gaseous TiCl3(OSiMe3)⁻, doublet, anion of: trichloro(trimethylsiloxo)titanium by ωB97X-D3(BJ) -> shortest centre–ligand Ti–Cl bond distance 2.304 Å, maximum Ti–Cl distance (central atom to ligand) 2.315 Å, Ti–O separation 1.830 Å, minimum Cl-Ti-Cl angle 108 °, largest Cl–Ti–Cl bond angle 109 °, smallest Cl–Ti–O bond angle 102 °
gaseous TiCl3I⁺, doublet, cation of: trichloroiodotitanium by ωB97X-D3(BJ) -> shortest centre–ligand Ti–Cl bond distance 2.112 Å, maximum Ti–Cl distance (central atom to ligand) 2.127 Å, Ti–I separation 2.683 Å, minimum Cl-Ti-Cl angle 114 °, largest Cl–Ti–Cl bond angle 116 °, smallest Cl–Ti–I bond angle 91 °
gaseous TiCl3(OSiMe3)⁺, doublet, cation of: trichloro(trimethylsiloxo)titanium by ωB97X-D3(BJ) -> shortest centre–ligand Ti–Cl bond distance 2.139 Å, maximum Ti–Cl distance (central atom to ligand) 2.165 Å, Ti–O separation 1.819 Å, minimum Cl-Ti-Cl angle 110 °, largest Cl–Ti–Cl bond angle 113 °, smallest Cl–Ti–O bond angle 104 °
gaseous TiCl3(NHiPr) by PBE0-D3(BJ) -> smallest Ti-Cl interatomic distance, central atom to ligand 2.184 Å, longest center-to-ligand Ti-Cl distance 2.200 Å, Ti-N bond length (central atom to ligand) 1.823 Å, q<sub>IAO</sub> of the central Ti 1.24 e, q(Ti) of the central atom from Bader analysis 2.08 e
gaseous TiCl3(OSiH3)⁺, doublet, cation of: trichloro(siloxo)titanium by ωB97X-D3(BJ) (remark: the ion is at best metastable) -> shortest centre–ligand Ti–Cl bond distance 2.125 Å, maximum Ti–Cl distance (central atom to ligand) 2.266 Å, Ti–O separation 1.687 Å, minimum Cl-Ti-Cl angle 72 °, largest Cl–Ti–Cl bond angle 118 °, smallest Cl–Ti–O bond angle 113 °
gaseous TiCl3(SH) by PBE0-D3(BJ) -> smallest Ti-Cl interatomic distance, central atom to ligand 2.162 Å, longest center-to-ligand Ti-Cl distance 2.173 Å, Ti-S bond length (central atom to ligand) 2.254 Å, q<sub>IAO</sub> of the central Ti 1.15 e, q(Ti) of the central atom from Bader analysis 2.01 e